Relaxed structures from a DFT study of Si on In's site at the P core of the Lomer edge dislocation in InP (F-43m)

They can include metastable forms and reference structures, such as a clean host or a free molecule. Learned potentials proposed many of the starting structures, and made any amorphous part.

The defect in the dipole's cell (In279P280Si, charge +1), relaxed in r2SCAN:
560
Lattice="20.6708 -20.9767 -2.0937 20.6722 20.9767 2.0832 0 0 16.707" pbc="T T T"
In 20.703 -18.764 -0.005
P 22.857 -17.26 -0.006
P 18.726 -17.211 -0.005
In 21.264 -12.773 -0.006
In 25.396 -12.803 -0.007
In 17.209 -12.645 -0.001
In 13.12 -12.466 -0.018
P 23.348 -11.26 -0.006
P 27.555 -11.346 -0.007
P 19.283 -11.202 -0.004
P 11.022 -11.1 -0.008
P 15.22 -11.114 -0.012
In 8.95 -6.914 0
In 13.093 -6.913 -0.002
In 17.187 -6.833 -0.003
In 21.199 -6.742 -0.005
In 25.358 -6.731 -0.006
In 29.582 -6.651 -0.008
In 33.805 -6.652 -0.009
P 11.021 -5.535 -0.002
P 6.932 -5.434 -0.002
P 15.112 -5.433 -0.003
P 19.125 -5.229 -0.005
P 23.236 -5.225 -0.005
P 27.419 -5.166 -0.008
P 35.971 -5.174 -0.009
P 31.691 -5.054 -0.007
In 9.651 -1.225 -0.003
In 12.39 -1.225 -0.002
In 1.564 -0.767 0
In 5.722 -0.847 -0.001
In 16.317 -0.846 -0.005
In 20.469 -0.767 -0.007
In 24.659 -0.746 -0.004
In 38.693 -0.736 -0.009
In 28.931 -0.593 -0.05
In 34.405 -0.645 -0.023
P 29.377 -2.056 2.045
P 20.232 -20.209 2.083
In 23.125 -15.785 2.082
In 19.005 -15.742 2.084
P 25.28 -14.311 2.082
P 21.112 -14.249 2.083
P 17.115 -14.085 2.084
In 19.295 -9.755 2.085
In 23.365 -9.757 2.082
In 27.549 -9.796 2.081
In 11.022 -9.693 2.084
In 15.212 -9.702 2.078
P 8.921 -8.329 2.084
P 13.121 -8.327 2.083
P 17.266 -8.262 2.081
P 25.454 -8.25 2.082
P 21.313 -8.22 2.083
P 29.622 -8.202 2.081
In 11.021 -4.127 2.087
In 7.063 -4.017 2.088
In 14.979 -4.015 2.086
In 18.895 -3.766 2.084
In 23.011 -3.741 2.083
In 36.128 -3.658 2.076
In 27.274 -3.635 2.067
In 31.694 -3.493 2.072
P 9.071 -2.577 2.086
P 12.971 -2.577 2.086
P 5.254 -2.281 2.088
P 16.789 -2.279 2.084
P 20.88 -2.22 2.082
P 25.043 -2.205 2.083
P 38.342 -2.207 2.079
P 34.022 -2.101 2.073
In 8.503 2.007 2.086
In 13.537 2.008 2.085
In 4.211 2.181 2.088
In 17.827 2.181 2.085
In 21.999 2.21 2.088
In 26.078 2.245 2.098
In 37.285 2.249 2.082
In 29.899 2.79 2.06
In 33.46 2.757 2.072
P 11.021 3.209 2.085
P 6.457 3.611 2.087
P 15.584 3.611 2.085
P 19.851 3.716 2.085
P 23.975 3.764 2.088
P 27.785 4.07 2.086
P 35.57 4.064 2.079
P 31.692 4.476 2.09
In 8.945 8.009 2.086
In 13.103 8.008 2.084
In 17.324 8.17 2.082
In 21.461 8.197 2.08
In 25.531 8.3 2.06
In 29.585 8.531 2.085
P 11.024 9.607 2.085
P 15.165 9.628 2.084
P 19.376 9.709 2.082
P 23.454 9.751 2.071
P 27.485 9.873 2.076
In 25.527 14.146 2.082
In 17.361 14.239 2.084
In 21.517 14.232 2.082
P 19.48 15.749 2.082
P 23.588 15.748 2.082
P 30.575 1.381 4.137
In 20.707 -18.764 4.171
P 22.861 -17.26 4.171
P 18.732 -17.21 4.171
In 21.265 -12.772 4.172
In 25.397 -12.802 4.171
In 17.208 -12.649 4.173
In 13.133 -12.445 4.173
P 23.349 -11.258 4.172
P 27.554 -11.344 4.171
P 19.282 -11.205 4.172
P 11.021 -11.099 4.174
P 15.232 -11.1 4.173
In 8.95 -6.922 4.174
In 13.092 -6.919 4.173
In 17.183 -6.84 4.172
In 21.199 -6.741 4.171
In 25.364 -6.723 4.165
In 29.584 -6.643 4.167
In 33.804 -6.646 4.166
P 11.021 -5.54 4.174
P 6.932 -5.439 4.174
P 15.11 -5.437 4.173
P 19.121 -5.233 4.171
P 23.236 -5.224 4.171
P 27.424 -5.152 4.159
P 35.971 -5.169 4.165
P 31.692 -5.044 4.163
In 9.652 -1.224 4.173
In 12.39 -1.225 4.174
In 1.571 -0.768 4.176
In 5.725 -0.847 4.175
In 16.316 -0.847 4.172
In 20.468 -0.77 4.171
In 24.673 -0.738 4.172
In 38.709 -0.737 4.168
In 28.958 -0.641 4.166
In 34.429 -0.644 4.167
P 7.934 0.617 4.175
P 14.107 0.618 4.173
P 3.753 0.736 4.176
P 18.287 0.736 4.172
P 22.478 0.766 4.173
P 26.691 0.827 4.175
P 36.692 0.828 4.168
P 32.807 1.377 4.16
In 11.021 4.804 4.174
In 6.653 5.104 4.175
In 15.388 5.103 4.173
In 19.585 5.192 4.173
In 23.703 5.234 4.174
In 27.689 5.512 4.179
In 35.69 5.503 4.169
In 31.691 5.835 4.182
P 8.919 6.445 4.175
P 13.123 6.445 4.174
P 17.432 6.665 4.173
P 21.6 6.726 4.172
P 25.592 6.893 4.169
P 29.584 7.134 4.17
P 33.799 7.133 4.167
In 11.023 11.17 4.174
In 15.168 11.179 4.172
In 19.355 11.214 4.17
In 23.428 11.208 4.16
In 27.497 11.28 4.167
P 17.266 12.72 4.172
P 21.409 12.747 4.167
P 25.444 12.719 4.167
P 13.094 12.774 4.173
In 19.704 17.234 4.172
In 23.819 17.211 4.171
P 21.834 18.755 4.172
P 20.232 -20.209 6.259
In 23.125 -15.785 6.259
In 19.005 -15.743 6.259
P 25.28 -14.311 6.259
P 21.112 -14.249 6.26
P 17.115 -14.085 6.261
In 19.296 -9.755 6.26
In 23.369 -9.751 6.259
In 27.55 -9.792 6.258
In 11.023 -9.693 6.264
In 15.213 -9.702 6.268
P 8.921 -8.329 6.265
P 13.121 -8.326 6.263
P 17.267 -8.261 6.264
P 21.314 -8.219 6.259
P 25.459 -8.241 6.258
P 29.623 -8.196 6.258
In 11.021 -4.127 6.26
In 7.064 -4.017 6.261
In 14.979 -4.017 6.26
In 18.893 -3.769 6.259
In 23.01 -3.74 6.259
In 27.262 -3.655 6.258
In 36.13 -3.66 6.256
In 31.697 -3.503 6.257
P 9.071 -2.577 6.261
P 12.971 -2.578 6.262
P 5.255 -2.281 6.263
P 16.788 -2.28 6.26
P 20.877 -2.223 6.259
P 25.042 -2.206 6.259
P 38.345 -2.209 6.255
P 29.365 -2.102 6.258
P 34.027 -2.108 6.256
In 8.504 2.007 6.263
In 13.536 2.007 6.261
In 4.213 2.181 6.264
In 17.826 2.18 6.26
In 22.001 2.212 6.259
In 26.088 2.25 6.259
In 37.292 2.251 6.255
In 29.912 2.753 6.258
In 33.47 2.755 6.257
P 11.02 3.209 6.262
P 6.459 3.611 6.263
P 15.582 3.611 6.261
P 19.849 3.716 6.26
P 23.977 3.765 6.259
P 27.805 4.064 6.258
P 35.576 4.066 6.256
P 31.69 4.463 6.257
In 8.944 8.011 6.263
In 13.099 8.011 6.262
In 17.316 8.174 6.261
In 21.448 8.203 6.26
In 25.503 8.333 6.258
In 29.581 8.535 6.258
P 11.021 9.61 6.263
P 15.159 9.631 6.262
P 19.366 9.714 6.261
P 23.429 9.773 6.259
P 27.48 9.877 6.258
In 25.527 14.14 6.258
In 17.361 14.241 6.26
In 21.521 14.224 6.259
P 19.484 15.745 6.259
P 23.59 15.744 6.259
In 20.703 -18.765 8.348
P 22.858 -17.261 8.348
P 18.726 -17.211 8.348
In 21.265 -12.772 8.347
In 25.397 -12.802 8.347
In 17.21 -12.645 8.346
P 23.349 -11.258 8.346
P 27.555 -11.344 8.345
P 19.283 -11.202 8.348
In 8.951 -6.913 8.349
In 13.094 -6.913 8.348
In 17.188 -6.833 8.349
In 21.2 -6.741 8.348
In 29.584 -6.643 8.348
In 33.803 -6.645 8.348
P 11.022 -5.534 8.35
P 19.126 -5.229 8.349
P 23.237 -5.224 8.347
P 35.971 -5.169 8.347
In 9.652 -1.226 8.349
In 16.315 -0.848 8.349
In 20.468 -0.771 8.348
In 24.673 -0.738 8.345
In 38.709 -0.737 8.342
In 28.958 -0.641 8.349
In 34.429 -0.644 8.346
P 14.107 0.617 8.349
P 18.287 0.736 8.348
P 22.478 0.765 8.346
P 26.691 0.827 8.343
P 36.692 0.828 8.342
In 15.388 5.103 8.35
In 19.585 5.192 8.348
In 23.703 5.234 8.345
In 27.689 5.512 8.337
In 35.69 5.503 8.343
In 31.692 5.834 8.332
P 17.432 6.665 8.349
P 21.6 6.726 8.348
P 25.592 6.893 8.348
P 29.584 7.134 8.345
P 33.799 7.133 8.347
In 27.497 11.281 8.349
P 25.444 12.719 8.349
In 19.706 17.233 8.348
In 23.82 17.21 8.347
P 21.836 18.755 8.347
In 13.12 -12.466 8.364
P 11.022 -11.1 8.356
P 15.22 -11.114 8.357
In 25.365 -6.723 8.351
P 6.932 -5.433 8.351
P 15.112 -5.433 8.35
P 27.425 -5.152 8.357
P 31.692 -5.044 8.352
In 12.39 -1.226 8.35
In 1.571 -0.768 8.352
In 5.725 -0.848 8.351
P 7.934 0.616 8.351
P 3.753 0.736 8.352
P 30.575 1.381 8.378
P 32.807 1.377 8.354
In 11.021 4.804 8.351
In 6.653 5.103 8.352
P 8.919 6.445 8.351
P 13.123 6.444 8.35
In 11.022 11.174 8.351
In 15.167 11.182 8.351
In 19.354 11.215 8.351
In 23.427 11.209 8.357
P 17.265 12.723 8.351
P 21.409 12.747 8.353
P 13.093 12.779 8.351
P 20.221 -20.209 10.436
In 23.124 -15.786 10.436
In 19.005 -15.745 10.436
P 21.111 -14.25 10.436
P 25.28 -14.312 10.435
P 17.121 -14.078 10.437
In 19.297 -9.754 10.437
In 23.366 -9.757 10.435
In 27.55 -9.796 10.434
In 11.023 -9.681 10.436
In 15.217 -9.693 10.436
P 8.922 -8.319 10.439
P 13.124 -8.32 10.438
P 17.271 -8.256 10.438
P 25.455 -8.25 10.435
P 21.315 -8.219 10.436
P 29.623 -8.202 10.434
In 11.022 -4.125 10.438
In 7.064 -4.015 10.439
In 14.98 -4.015 10.439
In 18.896 -3.765 10.437
In 23.012 -3.741 10.435
In 36.127 -3.657 10.437
In 27.274 -3.634 10.449
In 31.694 -3.492 10.442
P 9.071 -2.576 10.438
P 12.972 -2.575 10.44
P 5.254 -2.279 10.44
P 16.789 -2.278 10.438
P 20.881 -2.22 10.438
P 25.043 -2.205 10.435
P 38.341 -2.205 10.432
P 34.022 -2.1 10.44
In 8.503 2.006 10.44
In 13.537 2.007 10.437
In 4.211 2.18 10.441
In 17.827 2.18 10.435
In 21.999 2.21 10.431
In 26.078 2.245 10.42
In 37.285 2.249 10.428
In 33.46 2.756 10.442
P 11.021 3.208 10.439
P 6.457 3.611 10.44
P 15.584 3.611 10.438
P 19.851 3.716 10.436
P 23.975 3.763 10.431
P 27.786 4.069 10.43
P 35.57 4.064 10.433
P 31.692 4.475 10.425
In 8.945 8.011 10.44
In 13.102 8.01 10.439
In 17.323 8.171 10.439
In 21.46 8.197 10.439
In 29.585 8.531 10.431
P 11.024 9.609 10.439
P 15.164 9.629 10.438
P 19.375 9.71 10.439
P 23.454 9.752 10.447
P 27.485 9.873 10.441
In 25.527 14.146 10.435
In 17.36 14.242 10.44
In 21.517 14.232 10.438
P 19.481 15.75 10.438
P 23.589 15.748 10.436
P 29.377 -2.056 10.47
In 29.899 2.79 10.456
In 25.53 8.3 10.457
In 20.696 -18.765 12.525
P 22.853 -17.261 12.524
P 18.717 -17.211 12.525
In 21.265 -12.773 12.525
In 25.397 -12.804 12.523
In 17.21 -12.644 12.526
In 13.131 -12.438 12.527
P 23.349 -11.26 12.523
P 27.555 -11.346 12.523
P 19.284 -11.202 12.526
P 11.026 -11.085 12.527
P 15.232 -11.099 12.526
In 8.951 -6.911 12.528
In 13.093 -6.913 12.527
In 17.187 -6.833 12.526
In 21.199 -6.742 12.525
In 25.358 -6.731 12.523
In 29.582 -6.651 12.523
In 33.805 -6.651 12.522
P 11.022 -5.533 12.527
P 6.931 -5.432 12.528
P 15.112 -5.433 12.527
P 19.125 -5.229 12.525
P 23.236 -5.225 12.524
P 27.419 -5.165 12.524
P 35.971 -5.174 12.521
P 31.691 -5.054 12.521
In 9.651 -1.224 12.527
In 12.39 -1.224 12.528
In 1.564 -0.766 12.53
In 5.722 -0.846 12.529
In 16.317 -0.846 12.527
In 20.469 -0.766 12.527
In 24.659 -0.746 12.522
In 38.693 -0.735 12.52
In 34.405 -0.645 12.536
P 7.933 0.617 12.528
P 14.109 0.617 12.526
P 3.748 0.736 12.53
P 18.291 0.737 12.524
P 22.482 0.768 12.52
P 26.672 0.823 12.509
P 36.668 0.832 12.519
In 11.024 4.803 12.528
In 6.654 5.103 12.529
In 15.397 5.101 12.527
In 19.604 5.187 12.528
In 23.73 5.222 12.525
In 27.758 5.456 12.542
In 35.703 5.51 12.509
In 31.673 5.816 12.511
P 8.921 6.444 12.527
P 13.129 6.442 12.527
P 17.446 6.66 12.527
P 21.624 6.717 12.527
P 29.591 7.141 12.534
P 33.784 7.107 12.545
In 11.023 11.17 12.527
In 15.17 11.179 12.527
In 19.356 11.214 12.526
In 23.426 11.215 12.525
In 27.499 11.29 12.522
P 17.267 12.72 12.527
P 25.443 12.724 12.524
P 13.095 12.773 12.527
P 21.407 12.75 12.526
In 19.703 17.237 12.526
In 23.819 17.213 12.525
P 21.834 18.756 12.524
In 28.931 -0.592 12.565
P 32.761 1.401 12.557
P 25.649 6.845 12.551
P 30.521 1.523 12.702
P 20.221 -20.209 14.614
In 23.124 -15.786 14.612
In 19.004 -15.745 14.614
P 21.11 -14.251 14.613
P 25.279 -14.312 14.612
P 17.121 -14.078 14.615
In 19.297 -9.754 14.614
In 23.366 -9.757 14.612
In 27.549 -9.797 14.611
In 11.023 -9.681 14.619
In 15.217 -9.693 14.616
P 8.922 -8.32 14.617
P 13.124 -8.32 14.616
P 17.271 -8.256 14.615
P 25.455 -8.251 14.612
P 21.315 -8.219 14.613
P 29.623 -8.204 14.611
In 11.021 -4.125 14.616
In 7.063 -4.014 14.617
In 14.979 -4.015 14.616
In 18.894 -3.766 14.614
In 23.008 -3.743 14.613
In 27.256 -3.657 14.612
In 36.13 -3.666 14.61
In 31.691 -3.513 14.611
P 9.071 -2.576 14.615
P 12.971 -2.576 14.617
P 5.253 -2.279 14.618
P 16.788 -2.279 14.614
P 20.879 -2.221 14.614
P 25.039 -2.206 14.613
P 38.337 -2.206 14.609
P 29.36 -2.098 14.611
P 34.015 -2.121 14.61
In 8.503 2.007 14.617
In 13.549 2.008 14.615
In 4.208 2.18 14.618
In 17.858 2.183 14.614
In 22.07 2.216 14.613
In 26.182 2.224 14.612
In 37.274 2.25 14.609
Si 30.069 2.828 14.611
In 33.501 2.76 14.61
P 11.026 3.208 14.616
P 6.456 3.61 14.617
P 15.603 3.609 14.615
P 19.897 3.711 14.614
P 24.079 3.759 14.613
P 28.088 3.899 14.611
P 35.576 4.091 14.61
P 31.61 4.387 14.611
In 8.945 8.009 14.616
In 13.104 8.008 14.615
In 17.325 8.17 14.614
In 21.462 8.196 14.613
In 25.522 8.32 14.612
In 29.588 8.554 14.611
P 11.025 9.607 14.615
P 15.166 9.627 14.615
P 19.377 9.708 14.614
P 23.446 9.761 14.612
P 27.483 9.884 14.612
In 25.528 14.147 14.612
In 17.362 14.239 14.615
In 21.518 14.232 14.614
P 19.48 15.75 14.614
P 23.589 15.749 14.613
P 30.521 1.523 16.521
P 7.933 0.616 16.705
P 14.108 0.617 16.704
P 3.748 0.736 16.707
P 18.29 0.737 16.704
P 22.482 0.768 16.706
P 26.673 0.823 16.716
P 36.667 0.832 16.698
P 32.761 1.402 16.664
In 11.024 4.803 16.703
In 6.654 5.103 16.705
In 15.397 5.101 16.702
In 19.604 5.187 16.699
In 23.73 5.222 16.7
In 27.758 5.456 16.681
In 35.702 5.51 16.711
In 31.674 5.816 16.711
P 8.921 6.443 16.704
P 13.129 6.442 16.703
P 17.446 6.66 16.701
P 21.624 6.716 16.699
P 25.649 6.845 16.672
P 29.591 7.141 16.688
P 33.784 7.108 16.675
In 11.024 11.168 16.704
In 15.17 11.177 16.703
In 19.356 11.213 16.702
In 23.426 11.215 16.699
In 27.499 11.29 16.701
P 17.267 12.719 16.702
P 21.407 12.75 16.701
P 25.443 12.723 16.7
P 13.095 12.772 16.703
In 19.702 17.237 16.702
In 23.818 17.213 16.701
P 21.832 18.757 16.701
